Simulation summary

transition-state theory on rev-vdW-DF2//r²SCAN+rVV10 predicts that the reaction [C4H7O2]* + MoCl5 → Cl* + [C4H7O2]MoCl4 at a full inhibitor layer of butanoic acid (bound by nPrCOOH + OH* → C4H7O2* + H2O; 3.4 per nm²) on amorphous SiO2 with 4.1 OH per nm² (1.45 nm² cell, gas at 10 Pa) (remark: not checked against measurements; an unconfirmed saddle; one patch of a glass that a learned potential made; the separated products may be too high; the slab has a lower form; with estimated vibrations) has a log10 of the net rate per site in s⁻¹, ignoring competing reactions (250 °C) of -8.8, a log10 of the net rate per site in s⁻¹, ignoring competing reactions (400 °C) of -7.0 and a log10 of the net rate per site in s⁻¹, ignoring competing reactions (550 °C) of -5.8.